Formula	Space group	Functional	Result
Sc3Ru4Al intermetallic	Pmmm, No. 47	r²SCAN	average Sc Bader charge 1.48 e; average Ru Bader charge -1.53 e; average Al Bader charge 1.66 e
La6Ga11NbO28 (lanthanum gallium niobium oxide)	C2, No. 5	r²SCAN	average La Bader charge 2.24 e; average Ga Bader charge 1.93 e; average Nb Bader charge 2.88 e; average O Bader charge -1.34 e
Sc6Sb2Te3Se	C2/m, No. 12	r²SCAN	average Sc Bader charge 1.55 e; average Sb Bader charge -1.73 e; average Te Bader charge -1.39 e; average Se Bader charge -1.70 e
Y2FeIn intermetallic	P4/mmm, No. 123	r²SCAN	average Y Bader charge 1.41 e; average Fe Bader charge -1.48 e; average In Bader charge -1.34 e
Mg3Ag4Ga2 intermetallic	C2/m, No. 12	r²SCAN	average Mg Bader charge 1.57 e; average Ag Bader charge -1.07 e; average Ga Bader charge -0.21 e
CaAg8Zn2	C2/m	r²SCAN	average Ca Bader charge 1.36 e; average Ag Bader charge -0.25 e; average Zn Bader charge 0.30 e
CdBiSb (cadmium bismuth antimonide)	P3m1, No. 156	r2SCAN+rVV10	average Cd Bader charge 0.18 e; average Bi Bader charge 0.08 e; average Sb Bader charge -0.25 e
Y2MgPd4Ge3	P-4m2	r²SCAN	average Y Bader charge 1.79 e; average Mg Bader charge 1.55 e; average Pd Bader charge -1.07 e; average Ge Bader charge -0.28 e
KTlSiF6	P312, No. 149	r²SCAN	average K Bader charge 0.91 e; average Tl Bader charge 0.93 e; average Si Bader charge 3.41 e; average F Bader charge -0.87 e
YbZr2Ru3 intermetallic	P4/mmm, No. 123	r²SCAN	average Yb Bader charge 1.30 e; average Zr Bader charge 1.55 e; average Ru Bader charge -1.47 e
K2Mo2O7	P-1	r²SCAN	average K Bader charge 0.89 e; average Mo Bader charge 2.75 e; average O Bader charge -1.04 e
Mg2Ag3Sn2	Immm	r²SCAN	average Mg Bader charge 1.53 e; average Ag Bader charge -0.83 e; average Sn Bader charge -0.30 e